Simulation summary

We ran PET-OMat-S (machine-learned potential) on hexagonal CeCo3B2 (space group P6/mmm, No. 191) ((0001) biaxial strain, ε = +1%) and found that its total energy per atom referenced to zero strain is 1.928 meV atom⁻¹ and its avg. in-plane stress (+ = tension) is 2.651 GPa.
When rhombohedral Pb6CdSTe6 (space group R3m, No. 160) (+1% (0001) biaxial strain, out-of-plane dimension fixed) is calculated with GFN1-xTB (tight binding), the total energy per atom referenced to zero strain is 2.489 meV atom⁻¹ and the avg. in-plane stress (+ = tension) is 1.345 GPa.
We ran DFT-r2SCAN on tetragonal V5Ga4 (space group I4/mmm, No. 139) (+2.25% (001) biaxial strain, out-of-plane dimension fixed) (remark: doubtful) and found that its total energy per atom referenced to zero strain is 12.85 meV atom⁻¹.
When C16H10HgN4S4 (space group C2) (-1.6% biaxial strain in the (001) plane) is calculated with rVV10, the total energy per atom referenced to zero strain is 0.415 meV atom⁻¹ and the avg. in-plane stress (+ = tension) is -0.466 GPa.